DFT results

Within TM, C20H12F2N4O4 (C2/c) (remark: doubtful) is found to have an effective mass of electrons of 7.64 m0.

Within HSE06+D3(BJ), C3H6O (P21/c) (external pressure of 1.5 GPa) is found to have an effective mass of electrons of 2.73 m0.